r²SCAN with HSE06 band edges gives Sb on Se's site in GeIrSe in P21 (site 2a at 0.15 0.75 0.62, in the growth that favours it most) a formation energy with the Fermi level at midgap of 0.76 eV.

DFT-r2SCAN gives FeCo$_6$Al$_5$ in Cmmm a net magnetization of 0.0 μ_B/atom.